DFT results

We ran HSE06 ΔSCF on r2SCAN geometries on the point defect Zn_Al in sapphire (aluminum oxide) (charge -1, atom: Al with 6 O at 1.90 to 1.92 Å, 2.7 Å from the defect) (remark: such values missed their lab check, which had only other elements) and found that its binding-energy shift of the Al 2p photoemission peak from its position in the defect-free material is -0.64 eV.

When an Al atom (bonded to 5 O at 1.74 to 1.98 Å; 2.2 Å from the defect's centre; 2.9 Å into the amorphous Al2O3 from the interface) at an O vacancy (charge +2; 5.1 Å into the amorphous Al2O3 from the interface) in a stack of amorphous Al2O3 on an amorphous InGaZnO4 substrate is calculated with HSE06 ΔSCF (remark: atoms' shifts narrowly missed their lab check; one small model of the interface; includes a wider rearrangement of the stack; the frozen core made Al's shifts 12% off in test molecules), the Al 2p binding energy shift relative to the average inside the defect-free amorphous Al2O3 is 1.16 eV.